{"compound": "ScPb₂TaO₆", "space_group": "Pmm2", "system": "+1% uniaxial strain along [001]", "method": "PBE", "remark": "doubtful", "hole mass (harmonic mean over directions) [m_e]": 0.616}
{"compound": "Y₃Si₆N₁₁", "space_group": "P4bm", "system": "at 9 GPa", "method": "MACE-MPA-0+D3(BJ) (machine-learned potential)", "volume [Å³/atom]": 11}